First-principles data

Compound; Symmetry; Functional; Magnetization M [μB/atom]
Sc2Sn3S7; C2/m; r²SCAN+rVV10; 0.00
PdSiSe; Pca2_1; r²SCAN; 0.00